Simulation summary

When 1T-NbSe2 (P-3m1, trigonal) (-0.5% (0001) biaxial strain) is calculated with PBE+D3(BJ) (remark: without LO-TO splitting), the maximum zone-center phonon frequency (no LO-TO splitting) is 313 1/cm.